Q: What does rev-vdW-DF2 give for H2 adsorbed on Ir(211) precovered with 9.1 O per nm² (1.09 nm² cell) (remark: a pose with a barely broken bond is lower; an adsorbed state may be short-lived; the layer has a lower arrangement that the search missed; the search may have missed a lower arrangement of the layer)?
A: The adsorbate H–H bond length is 0.75 Å.